Simulation summary

Task: estimate the r2SCAN result for the (100) surface of Sr2InAlS5 (Cmc21) (ending in Sr2InAlS5 over Sr2InAlS5).
Answer: outward shift δz of outer Sr atoms with respect to mid-slab -0.18 Å, outward shift δz of outer In atoms with respect to mid-slab -0.48 Å and outward shift δz of outer Al atoms with respect to mid-slab -0.42 Å

Q: What does r2SCAN+rVV10 give for the (10-10) surface of BaMg2P2 (P-3m1) (ending in half a plane of Ba over MgP, from the bulk band edges)?
A: The ionisation energy is 3.00 eV.

Task: estimate the r2SCAN+rVV10 result for a random solid solution of Ti₀.₃₆₇Hg₀.₆₃₃Se (P1) (remark: The cell didn't keep the structure that is given, since its atoms moved up to 3.6 Å from their sites and it was strained by 6%, so its values are those of a distorted form).
Answer: heat of formation -0.56 eV/atom

Task: estimate the r2SCAN result for the Sn–vacancy complex (Sn(Ga)–V(Zn)) in IGZO (P2/m) (ordered mixed crystal).
Answer: pairing energy (Sn(Ga)⁺¹ + V(Zn)⁻² -> (Sn(Ga)-V(Zn))⁻¹, isolated defects minus complex) 0.97 eV

Task: estimate the HSE06 result for C₅H₃CoN₈NaO₂ (C2/c).
Answer: calculated band gap of the monolayer 3.19 eV

Q: What does r2SCAN give for the (101̄1) Sr₆CaSnB₆O₁₈ surface (R3̄) (outermost layer O, subsurface B, from the bulk band edges)?
A: The electron affinity χ is 1.97 eV.

Q: What does r2SCAN with HSE06 band edges give for Si vacancy in SrSi7N10 (Pc) (site 2a at 0.84 0.4 0.59)?
A: The number of unpaired electrons in the -3 charge state is 1 and the number of unpaired electrons in the -4 charge state is 0.00.

Q: What does r2SCAN with HSE06 band edges give for a Cl atom occupying an O lattice site in ε-silver vanadium oxide (C2/m) (Wyckoff position 4i (0.18, 0, 0.02))?
A: The (0/+1) defect level above the top of the valence band is 1.87 eV and the (0/+1) defect level below the bottom of the conduction band is 0.03 eV.

Task: estimate the r2SCAN result for the (2̄11) ordered Ge₀.₁₈₇₅Si₀.₈₁₂₅ surface (P1) (outermost layer GeSi₇, subsurface Ge₂Si₆, from the bulk band edges).
Answer: ionisation energy 5.13 eV

Task: estimate the r2SCAN with HSE06 band edges result for a Sn atom occupying an In lattice site in InTaP₂O₁₂S (Cc) (at the allowed chemical potentials that minimize its formation energy).
Answer: defect formation energy E^f for a mid-gap Fermi level -0.45 eV

Q: What does DD-RSH-CAM give for a Cu atom occupying a Mg lattice site in Mg₃Rb₄H₁₀ (Cmce) (at (0, 0.12, 0.84), Wyckoff 8f) (remark: further charges may be stable)?
A: The (-1/0) defect level above the top of the valence band is 3.82 eV and the (-1/0) defect level below the bottom of the conduction band is 2.25 eV.

Task: estimate the r2SCAN with HSE06 band edges result for a Hf-on-Sr antisite in perovskite strontium hafnium sulfide (Pnma) (at the allowed chemical potentials that minimize its formation energy) (remark: further charges may be stable).
Answer: formation energy in the +2 charge state with the Fermi level at the valence band maximum -2.67 eV and formation energy in the 0 charge state with the Fermi level at the valence band maximum 1.90 eV